First-principles data

Compound, Case, Method, Remark, IR band intensity per simulation cell (electric field along the surface normal) [km/mol]
amorphous SiO2 with 4.1 OH/nm², "band of the O-H stretch of hydrogen-bonded OH bonded to Si (one mode per cell) at the reacting site before the step O-H* + (O)2MoCl3* → (O)3MoCl2* + HCl (earlier: MoCl5 binds at O-H and loses Cl as HCl, then the grafted group loses Cl as HCl to another O-H), in-plane cell area of 1.5 nm²", rev-vdW-DF2, "not checked against measurements; one small patch, and a learned potential made the glass", 14